Formula; Symmetry; System; Method; Remark; Result; experiment
tetragonal Ag10HfTi; I4/mmm, No. 139; uniaxial [001] strain of +1%, laterally clamped; r²SCAN; -; "electronic DOS in a window of about ±0.4 eV centered on the Fermi energy 0.555 states/eV per atom; strain energy Es 0.808 meV per atom; applied uniaxial stress (σ > 0 for tension) 1.299 GPa"; -
TiNb2Si3Ge3; C2; -; PBEsol+DMFT; -; "largest lasting magnetic moment of any d shell in the paramagnetic regime 0.082 Bohr magnetons; maximum equal-time d-shell moment 1.719 Bohr magnetons; quasiparticle mass enhancement factor m*/mb 1.081"; -
guanajuatite (Bi2Se3); -; -0.75% equibiaxial strain in (001); M06-HF; -; computed direct gap Eg,dir 5.997 eV; unstrained Bi2Se3 (tetradymite, R-3m): band gap = 0.27 eV (298 K)
monoclinic S8Ta5; C2/m, No. 12; external pressure of 6 GPa; r2SCAN+D3(BJ); -; "unit cell dimension a 24.60 angstrom; lattice parameter b 3.210 angstrom; c-axis length 5.660 angstrom; ρ 8.835 g/cc; average nearest-neighbor distance ⟨dNN⟩ 2.425 angstrom; shortest bond length from S to its first coordination sphere 2.398 angstrom"; -
TiCrIr6; P4/mmm; -; PBEsol; -; lowest zone-centre optic mode frequency (negative when imaginary) 110.4 cm⁻¹; -
monoclinic Al3GaP2Sb2; Cm, No. 8; -; HSE06; -; "shortest bond length from Sb to its first coordination sphere 2.578 angstrom; maximum first-shell Sb–neighbour separation r_max 2.661 angstrom"; -
triclinic AlBe2GaN6Si2; P1, No. 1; -; HSE06; -; cell volume per atom 9.1 Å³/atom; -
orthorhombic CuMgRuZn; Pmmm, No. 47; +1.2% equibiaxial strain in (001); r²SCAN; -; cell volume per atom 13.9 Å³/atom; -
ZrPd2Ge3; I4/mmm; on the lattice of ZrNi2Ge3; r²SCAN; -; "average nearest-neighbor distance ⟨dNN⟩ 2.404 angstrom; average distance from the Pd site to its first coordination shell 2.335 angstrom"; -
cubic C4H12Br4FeP; F-43m, No. 216; -; r2SCAN+rVV10; -; net spin moment 0.23 μB/atom; -
Co3Pd; Pmmn; -; AM05; -; net spin moment 1.39 μB/atom; -
tetragonal S4SnV; I-4, No. 82; -; PET-OMat-S (machine-learned potential); -; "C44 9.61 GPa; Voigt-Reuss-Hill Poisson ratio ν_VRH 0.214; polycrystalline longitudinal sound velocity 2.464 km/s; transverse elastic wave velocity in the polycrystal 1.486 km/s; Debye temperature derived from elastic moduli 160.4 K"; -
hexagonal O3W; P6/mmm, No. 191; -1% equibiaxial strain in (11-20); DD-RSH-CAM; -; computed direct gap Eg,dir 2.809 eV; unstrained O3W (P21/c): smallest direct gap = 3.5 eV (direct optical gap, photoelectrochemical)
TiAg2Al; P4/mmm; -; PBEsol; -; lowest zone-centre optic mode frequency (negative when imaginary) 90.76 cm⁻¹; -
monoclinic C12F8N4S2; C2/m, No. 12; external pressure of 1.5 GPa; PBE0; -; computed E_gap 1.50 eV; -
orthorhombic RuTa6W5; Immm, No. 71; -; PBEsol; -; "electronic DOS in a window of about ±0.4 eV centered on the Fermi energy 0.537 states/eV per atom; polycrystalline shear modulus in the Voigt-Reuss-Hill approximation 110.0 GPa; isotropic Young's modulus in the Voigt–Reuss–Hill (VRH) scheme 290.3 GPa; Voigt-Reuss-Hill Poisson ratio ν_VRH 0.319; polycrystalline longitudinal sound velocity 4.816 km/s; transverse elastic wave velocity in the polycrystal 2.483 km/s"; -
M'-LuO4Ta; -; -; HSE06; -; computed E_gap 5.68 eV; -
hexagonal AgZnZr; P-62m, No. 189; -; WC; -; electronic DOS in a window of about ±0.2 eV centered on the Fermi energy 0.825 states/eV per atom; -
hexagonal BaSn5; P6/mmm, No. 191; -; mBEEF; doubtful; electronic DOS in a window of about ±0.2 eV centered on the Fermi energy 0.403 states/eV per atom; -
trigonal Hf2SSe5Ti; P3m1, No. 156; +1.5% equibiaxial strain in (0001); r2SCAN+D3(BJ); -; cell volume per atom 24.1 Å³/atom; -
NaAl2S3I; Cm; on the lattice of AgAl2S3I; HSE06; -; computed direct gap Eg,dir 3.272 eV; -
LiH3NBr; P21; -; LDA; doubtful; directionally averaged hole effective mass (harmonic mean) 1.372 m_0; -
rhombohedral Ba6O15Pd5; R32, No. 155; -; r²SCAN; doubtful: a missing or small moment may come from starting with too little spin, or none; computed E_gap 0.00 eV; -
orthorhombic Cu3Pt; Pmm2, No. 25; uniaxial [010] strain of -3%, laterally clamped; LDA+SOC; -; "electronic DOS in a window of about ±0.2 eV centered on the Fermi energy 0.355 states/eV per atom; mean carrier speed at the Fermi energy 5.647 10⁵ m/s"; -
triclinic Ge3N4O2Si; P1, No. 1; +3% equibiaxial strain in (001); evGW@r2SCAN; -; computed E_gap 5.78 eV; -
Rh5Mn; P-3m1; -; HSE06; doubtful; formation enthalpy -0.07 eV/atom; -
tetragonal HfNTi; P4/nmm, No. 129; -; HSE06; without LO-TO splitting; top zone-centre optical mode 527 cm⁻¹; -
PdAuSb2; P-3m1; at 2 GPa; r²SCAN; -; cell volume per atom 21.8 Å³/atom; -
MnIrCuZn; F-43m; -; PET-OMat-S (machine-learned potential); not the ground state; "C11 147.2 GPa; C12 169.8 GPa; C44 94.56 GPa"; -
monoclinic La2NiOsRu2; C2/m, No. 12; -; RPA@r2SCAN; -; formation enthalpy -0.12 eV/atom; -
SrCoGaO6; P-31m; -; PBEsol; doubtful: two programs disagree under PBEsol; net spin moment 0.24 μB/atom; -
cubic Rh3Ti; Pm-3m, No. 221; +3.6% equibiaxial strain in (110); HSE06; -; computed E_gap 0.00 eV; unstrained Rh3Ti (Pm-3m): band gap = 0 eV (a metal, no gap)